Calculated properties

tetragonal CsNa$_2$SbSe$_4$ in I$\bar{4}$2m, ε_[100] = +0.8%, uniaxial; mBEEF; volume 35 Å³/atom
monoclinic In$_2$AlPAs$_2$ in Pm, +2% strain along [001], no Poisson relaxation; Hartree-Fock; calculated band gap 6.7 eV